- InGaZnO4 (amorphous), O atom (bonded to 3 In; 3.68 Å from the defect) at interstitial H (charge -1; as a hydroxyl; nearest metals Zn at 2.5 Å, Zn at 2.6 Å, In at 2.6 Å, In at 2.8 Å and Ga at 2.9 Å): r²SCAN (remark: such values missed their lab check; a learned potential made the glass; metals trap two of the electrons, and in HSE06 such forms are almost never as stable as charge +1; includes a lasting rearrangement of the glass) oxygen-17 quadrupolar coupling C_Q 5.33 MHz, asymmetry parameter of the nuclear quadrupole interaction 0.78